Simulation summary

We ran RPBE + transition-state theory with r2SCAN vibrations on niobium disilicide in P6₂22 (0.2 at.% Si-rich) (remark: the same calculation in r2SCAN missed its lab check on diffusion in compounds; a lower path may exist) and found that its Arrhenius activation energy at 300 °C of the net-transport (not tracer) diffusivity of Nb (in the basal plane) is 4.13 eV, its log10 of the net-transport (not tracer) diffusivity of Nb in cm²/s at 100 °C (in the basal plane) is -59.4, its log10 of the net-transport (not tracer) diffusivity of Nb in cm²/s at 300 °C (in the basal plane) is -39.7 and its log10 of the net-transport (not tracer) diffusivity of Nb in cm²/s at 400 °C (in the basal plane) is -34.3.